Within PET-OMat-S (machine-learned potential), the MgCaLi4Si2 (11-20) surface (R3m) (d_slab = 11.2 Å) is found to have a surface formation energy of 0.71 J/m².
The (010) face of bismuth triselenide (Bi2Se3) (Pnma) (d_slab = 4.1 Å) was studied in LDA (remark: doubtful: it includes the strain energy of another functional's geometry), where its surface formation energy equals 0.48 J/m².
the hexagonal iron monotelluride (10-10) surface (P63/mmc) (d_slab = 7.1 Å) was studied in PBE, where its surface formation energy equals 0.57 J/m².
the NiCo2Si6 (101) surface (I4/mmm) (d_slab = 11.1 Å) was studied in PET-OMat-S (machine-learned potential), where its surface formation energy equals 1.57 J/m².
Within r2SCAN, the ordered Ta0.5Nb0.5C (10-10) surface (R-3m) (d_slab = 4.5 Å) (remark: doubtful: it includes the strain energy of another functional's geometry) is found to have a surface formation energy of 3.61 J/m².
the PtTiSi2 (010) surface (Pmc21) (d_slab = 4.7 Å) was studied in PBE, where its surface formation energy equals 1.22 J/m².
Within r2SCAN, the (100) surface of PtPdGeSi (Pmn21) (7.2 Å film) (remark: doubtful: it includes the strain energy of another functional's geometry) is found to have a surface formation energy of 1.35 J/m².
The (110) face of aluminium tantalate (AlTaO4) (I41md) (d_slab = 9.2 Å) was studied in PET-OMAD-S (machine-learned potential), where its surface formation energy equals 1.27 J/m².
The (100) surface of HfZrTi2O8 (Imm2) (10.1 Å film) was studied in r2SCAN, where its surface formation energy equals 1.08 J/m².
Within Stillinger-Weber (force field), the Zn5HgTe6 (010) surface (Cm) (d_slab = 6.5 Å) is found to have a surface formation energy of 0.70 J/m².
The (11-20) surface of MgCdTe2 (R3m) (13.9 Å film) was studied in PBE, where its surface formation energy equals 0.26 J/m².
Within LAK, the (100) face of stishovite (silicon dioxide) (P42/mnm) (d_slab = 12.6 Å) (remark: doubtful: it includes the strain energy of another functional's geometry) is found to have a surface formation energy of 1.27 J/m². As measured, SiO2 (phase not stated) has a mean surface energy of 0.3 J/m².
Within SevenNet-0 (machine-learned potential), the orthorhombic cesium lead tribromide (010) surface (Pnma) (d_slab = 4.5 Å) is found to have a surface formation energy of 0.09 J/m².
Within PET-OMAD-S (machine-learned potential), the dhcp aluminum (10-10) surface (P63/mmc) (d_slab = 4.9 Å) is found to have a surface formation energy of 0.89 J/m². As measured, Al (fcc, Fm-3m) has a mean surface energy of 1.1 J/m².
the Pt3Ge (010) surface (C2/m) (d_slab = 7.8 Å) was studied in PET-MAD-S 1.6 (machine-learned potential), where its surface formation energy equals 1.81 J/m².
Within PBE, the PtZrGe2 (100) surface (Pmn21) (d_slab = 8.2 Å) is found to have a surface formation energy of 1.15 J/m².
Within r2SCAN, the ordered Hf0.5Ti0.5N (110) surface (P4/mmm) (d_slab = 4.3 Å) (remark: doubtful: it includes the strain energy of another functional's geometry) is found to have a surface formation energy of 1.49 J/m².
Within LDA, the PbSrF4 (11-20) surface (R-3m) (d_slab = 8.4 Å) (remark: doubtful: it includes the strain energy of another functional's geometry) is found to have a surface formation energy of 0.48 J/m².
Within MACE-MPA-0 (machine-learned potential), the (100) surface of rutile SnO2 (P42/mnm) (9.5 Å film) is found to have a surface formation energy of 1.15 J/m².
the InLi3 (110) surface (Fm-3m) (d_slab = 9.4 Å) was studied in PBE, where its surface formation energy equals 0.64 J/m².
The (110) surface of Mo (Im-3m) (15.5 Å film) was studied in PBEsol, where its surface formation energy equals 3.08 J/m². When Mo (Im-3m) is measured, the mean surface energy is 1.96 J/m² (solid-vapor, at the melting point).
Within CHGNet 0.3.0 (machine-learned potential), the NiAs-type chromium(II) selenide (10-10) surface (d_slab = 9.8 Å) (remark: not the ground state) is found to have a surface formation energy of 0.28 J/m².
the AlGa2In2P5 (11-20) surface (R3m) (d_slab = 4.0 Å) was studied in PBE, where its surface formation energy equals 0.51 J/m².
the Al2GaP3 (010) surface (Imm2) (d_slab = 5.8 Å) was studied in PW91, where its surface formation energy equals 0.98 J/m².